First-principles data

Crystal	Symmetry	Case	Theory	Remark	Result	observed
Hf1 Nb1 S6 Zr1	P3m1	-	r2SCAN+D3(BJ)	-	density of electronic states g(E) within roughly 0.4 eV on either side of the Fermi level 0.263 states/eV per atom	-
HfTiO4	P-421m	neutral Ti-on-Hf antisite, 24-atom cell	DFT-HSE06	-	computed largest energy gap near the Fermi level 3.821 eV; computed E_LUMO − E_HOMO 3.821 eV	HfTiO4 (orthorhombic, Pbcn): optical gap = 3.42 eV (film, annealed, indirect allowed transition, XPS Hf:Ti 0.38:0.62, optical absorption)
Ge2 Sc2 Te5	P3̄m1	Sb(Te) (next to 6 Ge), substituted fraction x = 1/20	DFT (LDA)	-	substitution energy E_sub 0.5 eV	-
beta-Si3N4	P63/m	Al substituting for Si, 1 in 12	DFT-PBE	doubtful	total magnetic moment per cell 0.371 Bohr magnetons; largest single-site spin moment (m_max) 0.139 Bohr magnetons	-
Cd1 Mo1 O6 Te1	P4̄2₁m	two-dimensional crystal, 2 ML	HSE06@PBE	-	electron affinity 4.4 eV	-
(110)-oriented Ge1 Si1 Ti1 surface	F222	film 6.4 angstroms in thickness	RPBE	-	density of electronic states g(E) within roughly 0.2 eV on either side of the Fermi level 0.523 states/eV per atom	-
Al1 Cu2 Ni1	F4̄3m	neutral V(Ni), 32-atom supercell, referenced to the pure elements	DFT-r2SCAN	doubtful: it includes the strain energy of another functional's geometry	formation energy E_f 0.8 eV	-
ordered PtS₀.₅SeTe₀.₅	P3m1	two-dimensional crystal, thickness 1 layer	DFT (LDA)	doubtful	electron affinity 4.6 eV	-
ordered Cd₀.₈Zn₀.₂Te	Cm	neutral V(Te) (site 1 of 5), 30 atoms per supercell	DFT-r2SCAN	-	mean outward NN displacement Δr around the defect -0.416 Å; maximum change in position of a host atom 0.835 Å	-
platinum (Pt)	-	(001)-oriented slab, approximately 10 Å thick, with Ni on the outermost Pt sites	DFT (LDA)	-	net magnetization 0.6 μB per atom	-
ordered CdS₀.₄Se₀.₂Te₀.₄	Cm	Cl(S) (site 2 of 2), substituted fraction x = 1/6	DFT-r2SCAN	-	substitution energy E_sub 0.5 eV	-
fluorite-type lanthanum dihydride	-	neutral V(H), 48 atoms per supercell	DFT-r2SCAN	-	mean outward NN displacement Δr around the defect 0.058 Å; maximum change in position of a host atom 0.058 Å	-